Computed values

Within r2SCAN+U, VMgO3 (P-1) is found to have a maximum local magnetic moment of 0.75 Bohr magnetons, a magnetization of 0.00 T and an energy of the lowest non-ferromagnetic order relative to the ferromagnetic state of -9 meV per magnetic atom.

Within HSE06 hybrid DFT, GeMoO4 (Cmmm) is found to have a maximum local magnetic moment of 0.66 Bohr magnetons and a magnetization of 0.00 T.